DFT results

formula, symmetry, case, theory, remark, result
second intermediate in the aqueous cleavage of the B-N bond of B(NH2)(OH)-NHB(NH2)2 (a cluster model of boron nitride) by HF with H3O⁺, -, "3 further explicit waters, etchant at 1 mol/L, its parts already together, associative path; at this point: adduct", ωB97M-V/SMD//B3LYP-D4, -, B-N Wiberg bond order (bond to the leaving group) 0.65; intrinsic atomic orbital charge on the central B 0.94 e; intrinsic atomic orbital charge on the leaving N -0.73 e; B-F Wiberg bond order (new bond) 0.75
arsenic(III) selenide (As₂Se₃), C2/m, "antimony replacing selenium, at the 4i position with 3 As nearest neighbours, average bond length 2.58 Å, under the growth conditions giving the lowest formation energy, Δμ(Sb) = -0.41 eV, Δμ(Se) = -0.2 eV vs. the elemental references", r2SCAN+rVV10 with HSE06 band edges, not checked against measurements, formation energy with Fermi level at valence band top (charge +3) 0.50 eV; formation energy with Fermi level at valence band top (charge +2) 0.98 eV; formation energy with Fermi level at valence band top (charge +1) 1.01 eV; formation energy with Fermi level at valence band top (charge 0) 1.56 eV; formation energy with Fermi level at valence band top (charge -1) 1.65 eV; formation energy with Fermi level in mid gap 1.12 eV
Mo(110) with one threefold-site O atom per two top-layer Mo atoms (2×1 periodicity), -, "C atom (bonded to 2 H, C and Zn) of intact adsorbed ZnEt2, coverage 0.89 × 10¹⁴ cm⁻²", r2SCAN ΔSCF on r2SCAN+rVV10 geometries, "not checked against measurements; at best metastable, as a reacted form is lower", "core-level C 1s binding-energy shift (relative to C bonded to 2 H, C and Zn in gaseous ZnEt2, after adding the adsorbate-free surface's work function) -1.38 eV; initial-state part of the C 1s shift (relative to C bonded to 2 H, C and Zn in gaseous ZnEt2, after adding the adsorbate-free surface's work function) 0.94 eV; final-state (screening) part of the C 1s shift (relative to C bonded to 2 H, C and Zn in gaseous ZnEt2, after adding the adsorbate-free surface's work function) -2.32 eV"
3C-carborundum, -, "manganese replacing silicon, 1 × 10^20 defects per cm^3, each with charge +1 and 2 unpaired electrons, no phonon scattering by free carriers", PBEsol (partly with r2SCAN force constants) + T-matrix and Boltzmann transport, "the same calculation in r2SCAN missed its lab check on dopants that give free carriers; leaves out scattering by the defect's spin or reorientation; may not be converged in the phonon mesh; from a small supercell, whose images affect the defect strongly", lattice thermal conductivity at 300 K (with only the defect's mass change) 310 W/(m K)
interstitial O near the a-HfO₂/a-In₃GaZn₂O₈ interface, -, "in amorphous HfO₂, 5.9 Å away from interface 1, relaxed coordination 2 × Hf + 1 × O in charge state +2 and 3 × Hf in charge state -2", TASK, one site in one model; shallow levels aren't counted; includes a wider rearrangement of the stack; the defect moves or rebonds away from this site, stable charge with the Fermi level at the VBM of amorphous In3GaZn2O8 0.00 e; stable charge with the Fermi level at the CBM of amorphous In3GaZn2O8 -2 e
low-density a-InGaZnO₄ (ρ = 5.24 g/cm³), -, "In atom (bonded to 5 O; 2.68 Å from the defect) at interstitial H (charge -1; as a hydroxyl; nearest metals Zn at 2.5 Å, Ga at 2.5 Å, In at 2.6 Å, In at 2.7 Å and Zn at 3.0 Å)", r2SCAN, "such values missed their lab check, which had only other elements; a learned potential made the glass; metals trap two of the electrons, and in HSE06 such forms are almost never as stable as charge +1; includes a lasting rearrangement of the glass", quadrupole coupling C_Q of ¹¹⁵In -286 MHz; field-gradient asymmetry η 0.60
the reaction AlBrI3* → AlI3* + Br* on Al/Sc-terminated Al3Sc(111), -, -, harmonic transition-state theory on optB88-vdW//rev-vdW-DF2, "the same calculation in rev-vdW-DF2 missed its lab check on barriers; a lower path, on which other bonds change too, may exist", "log10 of the forward rate constant in s⁻¹ (200 °C) 3.4; log10 of the forward rate constant in s⁻¹ (300 °C) 5.1; log10 of the forward rate constant in s⁻¹ (400 °C) 6.2; log10 of the backward rate constant in s⁻¹ (300 °C, per site at unit coverages) -2.6"
Si–O bond cleavage in Si(OH)₃-OSi(OH)F₂ (a cluster model of SiO₂) by HF together with H₃O⁺ in aqueous solution, -, "1 M pre-complexed etchant, +3 explicit H2O, associative route", ωB97M-V/C-PCM//B3LYP-D4, "this method missed its lab check; in ωB97M-V/SMD it lies below a neighboring minimum, so is no barrier from that side", "Gibbs energy of the second transition state relative to the separated reactants (H transfer, 25 °C) 30.4 kJ/mol"
zinc-blende GeSi, -, "hafnium replacing silicon, RTA, T = 300 K, defect concentration 1×10²⁰ cm⁻³, charge state 0, ordered model", HSE06 (partly with r2SCAN force constants) + T-matrix and Boltzmann transport, "the same calculation in r2SCAN missed its lab check; from a small supercell, whose images affect the defect strongly; the real, disordered material conducts heat much less well", phonon frequency (below which 50% of the heat is carried) 1.3 THz; phonon mean free path (below which 50% of the heat is carried) 150 nm
gas-phase dissociation Zr(NH2)(NMe2)⁺ → Zr(NMe2)⁺ (rearranged) + NH2, -, -, ωB97M-V//ωB97X-D3(BJ), not checked against measurements, dissociation energy at 0 K 4.33 eV
sinoite (disilicon dinitride oxide), -, "silicon vacancy, charge +1, spin 1/2, about C1 symmetry, nucleus: Si with 1 O at 1.64 Å and 3 N at 1.70 to 1.72 Å, 1.64 Å from the atom with the most spin", DD-PBE0 on HSE06 geometries, the state is in doubt; the isotropic part lacks core polarization, isotropic ²⁹Si hyperfine coupling a 42.3 MHz; axial ²⁹Si hyperfine coupling b (A∥ = a + 2b) -1.10 MHz
unsupported 8-cation-layer Hf₀.₅Zr₀.₅O₂ (100) slab cleaved from the centrosymmetric orthorhombic Pbcn phase, -, "4.9 x 5.7 x 5.2 Å reference cell for hkl, interleaved Hf and Zr planes, uncovered surfaces", one-shot HSE06 on r2SCAN+rVV10 orbitals and geometries, not checked against measurements; the k-mesh can miss a band edge, "electron affinity (from the bulk band edge, mean of both faces) 2.27 eV"
isolated slab of 8 cation layers cleaved from bulk Fm-3m fluorite CeO₂ parallel to (110), -, "εxx = εyy = -2%, clean slab", r2SCAN+rVV10, not checked against measurements; the k-mesh can miss a band edge, "electron affinity (from the bulk band edge, mean of both faces) 3.21 eV"
gas-phase dissociative electron attachment e⁻ + Si(CH2tBu)(OMe)3 → Si(CH2tBu)(OMe)2⁻ + OCH3, -, -, ωB97M-V//ωB97X-D3(BJ), not checked against measurements, thermochemical threshold energy at 0 K 3.93 eV
amorphous In₂O₃ (a-In₂O₃), -, "In atom (bonded to 5 O; to 6 O without the defect; 3.88 Å from the defect) at an O vacancy (charge +2; the missing O was bonded to 4 In; nearest metals In at 2.1 Å, In at 2.2 Å, In at 2.3 Å, In at 2.7 Å and In at 3.5 Å)", LAK on r2SCAN geometries, "such values missed their lab check, which had only other elements; a learned potential made the glass; the structure isn't a minimum in HSE06; includes a lasting rearrangement of the glass", quadrupole coupling C_Q of ¹¹⁵In 239 MHz
clean (0001) facet of Ru, -, "MoO2Cl2 adsorbed on a full inhibitor layer of acetylacetone (enol) (bound by Hacac → C5H7O2* + ½ H2; 2.5 per nm²), less one molecule per cell,, supercell area 1.57 nm², p_gas = 10 Pa", transition-state theory on optB88-vdW//r2SCAN+rVV10, not checked against measurements; with estimated vibrations, "log10 of the equilibrium fractional coverage by the intact molecule, ignoring reactions (400 °C) 0.0"
Ce-doped antipolar orthorhombic Pbca Hf₀.₅Zr₀.₅O₂ with 6.25% of the cation sites occupied by Ce, -, "epitaxially strained to the (111) plane of the polar phase at -3% biaxial strain, in its own lowest-energy orientation, single Hf₁₅Zr₁₅Ce₂O₆₄ SQS", r2SCAN+rVV10, -, effective coordination number of O 3.4; mean bond length of O 2.125 Å
lanthanum-doped wurtzite AlN (16.7% of cation sites), -, "0 GPa, Al₄₀La₈N₄₈ quasirandom supercell, single configuration, one polar domain", PBEsol, not checked against measurements, "piezoelectric constant e33 1.32 C/m²; piezoelectric constant e31 -0.64 C/m²; piezoelectric constant e15 -0.59 C/m²; piezoelectric constant e31,f of a clamped film -1.12 C/m²"
decomposition of surface-bound SiCl₄ to surface-bound SiCl₃ and chlorine adatom on Ir(111), -, -, optB88-vdW//rev-vdW-DF2, not checked against measurements, reaction energy (each species adsorbed separately) -1.35 eV
gas-phase reaction CuCp(SMe2) → CuCp + Me2S, -, -, a collision-limit estimate on r2SCAN-D4//PBE0-D3(BJ), not checked against measurements, log10 of an upper bound on the high-pressure rate constant in s⁻¹ (200 °C) -3.9; log10 of an upper bound on the high-pressure rate constant in s⁻¹ (300 °C) -0.2; log10 of an upper bound on the high-pressure rate constant in s⁻¹ (400 °C) 2.4
"hydrogenated amorphous silicon, with 10% H (modelled as H12Si108)", -, "one Ne atom, at one cell's bottleneck, in a ring of 11 Si atoms, centred 1.47 Å from the nearest atom of the undisturbed glass, closest contact Ne to H 2.11 Å", r2SCAN on r2SCAN+rVV10 geometries, "not checked against measurements; a learned potential made the glass; the top is approximate, as no saddle converged", "barrier to permeation (highest point of the easiest path through the glass, relative to the free gas) 1.48 eV; barrier to diffusion (highest point of the easiest path through the glass, relative to the lowest site) 1.29 eV"
reaction Ti(N(CH3)2)3(Cp)* → Ti(CH3NCH2)(N(CH3)2)2(Cp)* + H* on Si-terminated TiSi(210) (axes b < c < a), -, -, optB88-vdW//rev-vdW-DF2, the same calculation in rev-vdW-DF2 missed its lab check, activation barrier from the adsorbed reactant 0.84 eV; energy of the transition state relative to the gas-phase reactant -0.50 eV
isolated neutral C–V atom pair, -, lowest of the calculated electronic states, scalar-relativistic r2SCAN, -, energy of the next electron configuration found above the lowest (0.1 Å apart) 0.21 eV; energy of the next electron configuration found above the lowest (0.125 Å apart) 0.55 eV; energy of the next electron configuration found above the lowest (0.15 Å apart) 0.98 eV; energy of the next electron configuration found above the lowest (0.45 Å apart) 0.62 eV; energy of the next electron configuration found above the lowest (0.5 Å apart) 0.11 eV; energy of the next electron configuration found above the lowest (0.6 Å apart) 0.86 eV
gas-phase abstraction Cu(iPr-amd) + CH3 → Cu(CH3CH(CH2)NC(CH3)NCH(CH3)CH3) + CH4, -, "iPr-amd: N,N'-diisopropylacetamidinate", r2SCAN-D4//ωB97X-D3(BJ), the same calculation in ωB97M-V missed its lab check on activation energies, "activation enthalpy at 298 K (from separated reactants, doublet path) -13.8 kJ/mol"
gas-phase negative ion formation via e⁻ + CrO₃ → CrO₂⁻ + O, -, -, PBE0-D3(BJ)//ωB97X-D3(BJ), not checked against measurements; the double hybrid and the other functionals disagree, thermochemical threshold energy at 0 K 1.45 eV
a-SiCN:H with 39 at.% H (modeled as Si₃₆N₂₂C₂₈H₅₄), -, "reaction Si-CH3 + HBr → Si-Br + CH4 of one molecule with one Si-CH3 bond, single typical site: bond length 1.87 Å, Si under attack with 1 H and 3 C neighbors, departing C with 3 H and 1 Si neighbors at 105°, 113° and 114° to the bond", r2SCAN+rVV10, "barely checked against measurements; the glass is a bond-switching model; probably about 0.2 eV too low, to judge by coupled cluster on molecules; a higher saddle may lie on the way", transition-state energy (relative to the free gas and the empty glass) 0.94 eV; activation barrier (from the molecule's lowest state beside the bond) 1.09 eV
non-crystalline SiO₂, -, "reaction Si-O + CH3OH → Si-OCH3 + H-O of one molecule with one Si-O bond, single site chosen for a low-energy product: bond length 1.62 Å, Si under attack with 4 O neighbors, departing O with 2 Si neighbors and a bond angle of 143°", rev-vdW-DF2 on r2SCAN+rVV10 geometries, "barely checked against measurements; a learned potential made the glass; probably about 0.2 eV too low, to judge by coupled cluster on molecules", transition-state energy (relative to the free gas and the empty glass) 0.63 eV; activation barrier (from the molecule's lowest state beside the bond) 0.96 eV
interstitial H in amorphous In-Ga-Zn oxide (In:Ga:Zn = 1:3:6), -, -, DD-PBE0, a learned potential made the glass; not checked against measurements; in r2SCAN it would probably ionise first at some sites, "standard deviation over sites of the lowest single-hop barrier (charge -1, H moves among the metals) 0.40 eV"
"(In, Sb) co-doped rutile TiO₂ with 1 In and 1 Sb on Ti sites in 8 formula units", -, "lowest-energy configuration found, relaxed to zero stress, space group Cm, parent rutile axes with a ≤ b", PBEsol on r2SCAN+rVV10 geometries, not checked against measurements, mean Born effective charge of In along a 3.80 e; mean Born effective charge of In along b 3.80 e; mean Born effective charge of In along c 3.91 e; mean Born effective charge of O along a -2.75 e; mean Born effective charge of O along b -2.75 e; mean Born effective charge of O along c -3.24 e
polar orthorhombic (Pca21) ZrO₂ with Fe on 6.25% of the cation sites and compensating vacancies on 1.56% of the O sites, -, "zero stress, single Zr₃₀Fe₂O₆₃ SQS cell, homogeneous polarization switching with polar and spacer layers interchanged", r2SCAN+rVV10, this method missed its lab check; real films switch at far lower fields, intrinsic coercive field from the path's steepest slope (forward) 6.4 MV/cm; intrinsic coercive field from the path's steepest slope (backward) 6.1 MV/cm
isolated neutral Si–Mn atom pair, -, lowest of the calculated electronic states, scalar-relativistic r2SCAN, -, highest occupied orbital energy (1 Å apart) -3.47 eV; highest occupied orbital energy (1.1 Å apart) -3.44 eV; highest occupied orbital energy (1.2 Å apart) -3.24 eV; highest occupied orbital energy (1.3 Å apart) -3.81 eV; highest occupied orbital energy (1.4 Å apart) -3.78 eV; highest occupied orbital energy (1.5 Å apart) -4.05 eV
single titanium atom on the (111) face of copper, -, -, RPBE, the same calculation in r2SCAN+rVV10 missed its lab check on metal adatoms, adsorption energy from the free atom (negative if bound) -2.949 eV